Calculated properties

* amorphous InGaZnO$_{4}$ quenched at 3 K/ps, O atom (bonded to 1 In and 2 Ga; 3.18 Å from the defect) at interstitial H (charge +1; as a hydroxyl; nearest metals Ga at 2.3 Å, Ga at 2.6 Å, In at 2.8 Å, In at 3.1 Å and In at 3.1 Å): r2SCAN (remark: not checked against measurements; a learned potential made the glass; without the cell's charged background, about 0.2 eV higher per unit of positive charge; with the core hole its sign may differ) initial-state chemical shift of the O 1s binding energy from its mean in the defect-free film 0.64 eV, initial-state oxygen 1s core-electron binding energy minus that of the same atom without the defect 0.18 eV